Simulation summary

- Mg3TeSe2 in Immm, +2% biaxial strain in the (010) plane, other dimensions held: GLLB-SC conduction-band effective mass 0.31 m_e
- CaSnO₂ in Pmmn: r2SCAN+rVV10 conduction-band effective mass 0.41 m_e
- C₈H₂I₄O₄ in C2/m, at 4.5 GPa: r2SCAN conduction-band effective mass 0.99 m_e
- BaTa₂Sb₂O₁₁ in Cm, on the lattice of SrTa2Sb2O11: PBEsol conduction-band effective mass 0.51 m_e
- ScAl₆BN₈ in P3m1: rev-vdW-DF2 conduction-band effective mass 1.17 m_e
- zinc tungstate in P2/c, +1% biaxial strain in the (010) plane: r2SCAN conduction-band effective mass 1.59 m_e
- Cs₄MgCdSi₂ in C2/m: r2SCAN conduction-band effective mass 0.45 m_e
- C14H24Ge2 in C2/m: r2SCAN (remark: doubtful) conduction-band effective mass 2.56 m_e